DFT results

crystal, functional, "shortest C-Mo distance (adsorbate C, surface Mo) [Å]", "shortest H-Mo distance (adsorbate H, surface Mo) [Å]", "shortest N-Mo distance (adsorbate N, surface Mo) [Å]", maximum C-H bond length within the adsorbate [Å], maximum C-N bond length within the adsorbate [Å]
Mo(110) with adsorbed CH3NCH2, rev-vdW-DF2, 2.29, 2.04, 2.11, 1.16, 1.47